crystal  space group  case  functional  remark  result
Ba4Ga5AlO12Te  I-4  temperature: 300  HSE  -  lattice thermal conductivity in HSE06 at 300 K in the best direction 1.73 W/(m K); mean lattice thermal conductivity with one isotope of each element at 300 K by the Boltzmann equation in HSE06 1.73 W/(m K); share of the heat-carrying phonons' scattering that is by four-phonon collisions at 300 K by the Boltzmann equation in HSE06 13.0 %; free path beyond which half of the heat is carried at 300 K by the Boltzmann equation in HSE06 59.6 nm; lattice thermal conductivity along a at 300 K by the Boltzmann equation in HSE06 1.73 W/(m K); lattice thermal conductivity along b at 300 K by the Boltzmann equation in HSE06 1.73 W/(m K)
Cs2(NO3)Cl  Pnma  -  DD-r2SCANH with spin-orbit coupling  -  excess of the least direct gap over the band gap by DD-r2SCANH 0.00 eV
LiHf3N4  Pm-3m  -  G0W0 from r2SCAN  -  lifetime of electrons at 2 eV by G0W0 7.4 fs; inelastic mean free path of electrons at 2 eV by G0W0 7.8 nm; inelastic mean free path of electrons at 5 eV by G0W0 1.4 nm; lifetime of holes at 2 eV by G0W0 15.9 fs; inelastic mean free path of holes at 2 eV by G0W0 5.6 nm
LaThAs2  P4/mmm  spin-orbit: if heavy  the Boltzmann equation for a metal (r2SCAN, scaled by Ziman's formula, with PBEsol's spin-orbit correction)  -  phonon-limited resistivity at 77 K by Ziman's formula in r2SCAN, with any correction for spin-orbit coupling 3.24 μΩ cm
Rb3LiBr4  C2/m  -  r2SCAN+rVV10  -  bulk modulus 15 GPa
Ti6Ru6AsP5  P-62m  -  r2SCAN+rVV10  -  bulk modulus 235 GPa
MgZr2N3  C2/m  -  r²SCAN  -  contrast of the reflectance between polarisations at 633 nm 11 points; mean ε2 of the transitions between bands from 800 to 2500 nm 2.0; mean absorption of a small sphere in water from 700 to 1350 nm 29.1 μm² per μm³; mean absorption of a small sphere in water from 400 to 700 nm 9.9 μm² per μm³
LiAg3  Pm-3m  compare: elements  LDA  -  volume in LDA 15.26 Å³ per atom; formation energy in LDA -0.155 eV per atom
AcVO3  I4/mcm  double counting: fixed, bands: r2scan, kelvin: 600, wavelength: 5000  r2SCAN+DMFT at 600 K with no U on the anions and a fixed double counting, paramagnetic  as a metal, which may be false  energy of the lowest plasmon by DMFT, for the best-conducting or the mean polarisation 1.57 eV
LiErHg2  Fm-3m  -  r²SCAN  -  resistivity at 300 K of a square wire 8 nm wide in r2SCAN 30.5 μΩ cm
HfIr3B  Pm-3m  -  r²SCAN  -  bulk modulus 281 GPa
TaW2ReS8  Amm2  -  r2SCAN with independent particles and HSE06's gap  -  spread of the onset of absorption between polarisations 0.51 eV; electronic permittivity by independent particles 10.05; limiting solar efficiency of a film 500 nm thick 10.3 %; absorption coefficient at 589 nm 0.00 per μm